## Ca6Mg5Zn (space group Cmmm, orthorhombic)
r2SCAN results
unscreened plasma energy of free electrons: 5.12 eV
least unscreened plasma energy over polarisations: 5.02 eV
lowest plasmon: 10.12 eV
plasmonic quality −ε1/ε2 at 633 nm: 0.58
sunlight absorbed by an opaque piece: 31 %
daylight through a 10 nm film: 40 %

## As2CoMn2Rh (space group Pm, monoclinic)
r2SCAN results
magnetic moment: 1.11 μB per atom

## MoFeRh2 (space group I4/mmm)
r2SCAN results
interband ε2 (0.5 eV): 24
interband ε2 (0.75 eV): 27
interband ε2 (1 eV): 32
interband ε2 (1.25 eV): 43
interband ε2 (1.5 eV): 46
interband ε2 (2 eV): 40

## Al2AuBaIn (space group I4mm, tetragonal)
r2SCAN results
colour CIELAB (L*): 80
colour CIELAB (a*): 2
colour CIELAB (b*): 4
colour CIELAB (C*): 4

## Cu4LaSi3 (space group P4/mmm, tetragonal)
r2SCAN results
permittivity at 633 nm (ε1): -1.1
permittivity at 633 nm (ε2): 8.4

## VFeNiGa (space group F-43m)
r2SCAN results
nearest neighbours (Fe–Ga): 2.50 Å
nearest neighbours (V–Fe): 2.50 Å
nearest neighbours (V–Ni): 2.50 Å

## Co3Y2 (space group Cmce, orthorhombic)
r2SCAN results
remark: metallic, and in good metals electrons carry most of the heat
bulk over shear modulus: 2.58
longitudinal sound speed: 4.58 km/s
transverse sound speed: 2.32 km/s
mean sound speed: 2.60 km/s
Debye temperature: 295 K
minimum lattice thermal conductivity: 0.74 W/(m K)

## Al3Zr2 (space group Fdd2, orthorhombic)
r2SCAN results
interband ε2 (3 eV): 15
interband ε2 (5 eV): 12

## O24P6Sn4Sr (space group R-3, rhombohedral)
r2SCAN results
formation energy: -2.34 eV per atom

## Cl2GdI (space group C2/m, monoclinic)
r²SCAN+rVV10 results
band centre from the valence band top (filled shells, Cl 3p): -2.28 eV

## Hf6IrAl2 (space group P-62m)
r2SCAN results
permittivity at 633 nm (ε1): 4.4
permittivity at 633 nm (ε2): 17

## EuF6Fr2Na (space group Fm-3m, cubic)
r2SCAN results
other spins edge below the valence band top: 1.72 eV
other spins edge above the conduction band bottom: 3.75 eV

## HgI2Y2 (space group R-3m, rhombohedral)
r²SCAN+rVV10 results
formation energy: -1.14 eV per atom

## Al12Mg16Mn (space group R3m, rhombohedral)
r2SCAN results
mean Bader charge (Mg): 1.39 e
mean Bader charge (Mn): -0.31 e
mean Bader charge (Al): -1.82 e

## Cu6GeZn5 (space group P2/m, monoclinic)
r2SCAN results
elastic constant (C11): 165 GPa
elastic constant (C12): 139 GPa
elastic constant (C13): 78.3 GPa
elastic constant (C22): 152 GPa
elastic constant (C23): 95.5 GPa
elastic constant (C33): 223 GPa

## MoO8V2 (space group Cmm2, orthorhombic)
HSE06 results
calculated least direct gap: 2.62 eV
calculated band gap with spin-orbit coupling: 2.12 eV

## LaNiPtSn2 (space group P4/nmm, tetragonal)
r2SCAN results
states at the Fermi level: 0.58 per eV per atom

## AgNZr2 (space group Cmcm, orthorhombic)
r2SCAN results
interband ε2 (3 eV): 11
interband ε2 (5 eV): 8.1

## Rb2PbW3O12 (space group R-3m)
r2SCAN results
electrons per atom (filled shells, Rb 4p): 6.0
band centre from the valence band top (filled shells, Rb 4p): -8.98 eV
electrons per atom (filled shells, Pb 6s): 0.9
band centre from the valence band top (filled shells, Pb 6s): -6.88 eV
electrons per atom (filled shells, Pb 6p): 0.8
band centre from the valence band top (filled shells, Pb 6p): -3.51 eV

## IrSc6Zn5 (space group Cmmm, orthorhombic)
r2SCAN results
mean Bader basin volume (Sc): 11.7 Å³
mean Bader basin volume (Ir): 30.6 Å³
mean Bader basin volume (Zn): 23.2 Å³

## RbAgRuBr6 (space group C2)
r²SCAN+rVV10 results
calculated least direct gap: 0.32 eV

## Ga4PdPt2Sr (space group R-3m, rhombohedral)
r2SCAN results
resistivity times mean free path along worst axis: 56.5 ×10⁻¹⁶ Ω m²

## In6KZn (space group P4/mmm, tetragonal)
r2SCAN results
quadrupole coupling size (Zn): 0.257 MHz
highest NQR line (Zn): 0.077 MHz

## BiHfTi6 (space group Amm2, orthorhombic)
r2SCAN results
volume: 19.0 Å³ per atom